Simulation summary

Within LDA, monolayer Sn2SSe in the SnS structure, Sn and S on top, Sn and Se at the bottom (off-centring reoriented along the zigzag axis, fixed polar-form cell) (remark: not checked against measurements) is found to have a relative energy (polar phase set to zero) of 6.75 meV per 4-atom cell.

Within PBEsol, single-layer SnSe with the SnS-type structure (at -2% strain along the zigzag axis with the other axis held, in a form that is relaxed from a start with the two planes slid opposite ways, and the metals close together between the chalcogens, on the polar form's lattice) (remark: not checked against measurements; it has no polar well) is found to have a relative energy (polar phase set to zero) of 288.66 meV per 4-atom cell.

Janus monolayer SnSiSe2 of SnS type with Si–Se in the top sublayer and Sn–Se in the bottom sublayer (diagonally polarized form, fully relaxed) was studied in PBEsol (remark: not checked against measurements; the gap closes away from the polar form, so it's sensitive to the k-mesh), where its relative energy (polar phase set to zero) equals 22.43 meV per 4-atom cell.

an SnS-type monolayer of Si2SeTe (Si and Se above, Si and Te below) (in a form with the polar displacement turned along the zigzag axis, on the polar form's lattice) was studied in LDA (remark: not checked against measurements; rough, as the gap is nearly or fully closed; the gap closes away from the polar form, so it's sensitive to the k-mesh; the gap closes, so it's sensitive to the k-mesh), where its relative energy (polar phase set to zero) equals 40.30 meV per 4-atom cell.

an SnS-type monolayer of SnSiSeTe (Si and Se above, Sn and Te below) (in a form with no polar shift, on the polar form's lattice) was studied in PBEsol (remark: not checked against measurements; the gap closes away from the polar form, so it's sensitive to the k-mesh), where its relative energy (polar phase set to zero) equals 353.72 meV per 4-atom cell.

single-layer SiTe with the SnS-type structure (lowest form kept from a search in a 2×2 cell, on the polar form's lattice, space group Pmn21) was studied in r2SCAN+rVV10 (remark: not checked against measurements; the gap closes away from the polar form, so it's sensitive to the k-mesh; the gap closes, so it's sensitive to the k-mesh; only roughly relaxed, and may have returned to the polar or another known form), where its relative energy (polar phase set to zero) equals 0.00 meV per 4-atom cell.

Within r2SCAN+rVV10, an SnS-type monolayer of SiGeTe2 (Si and Te above, Ge and Te below) (in a form with the polar displacement along the diagonal, on its own relaxed lattice) (remark: not checked against measurements; the gap closes away from the polar form, so it's sensitive to the k-mesh; the gap closes, so it's sensitive to the k-mesh) is found to have a relative energy (polar phase set to zero) of 31.46 meV per 4-atom cell.

Within r2SCAN+rVV10, monolayer Si2STe in the SnS structure, Si and S on top, Si and Te at the bottom (in a form with the cell's two metals shifted opposite ways, on the polar form's lattice) (remark: not checked against measurements; the gap closes away from the polar form, so it's sensitive to the k-mesh) is found to have a relative energy (polar phase set to zero) of 291.34 meV per 4-atom cell.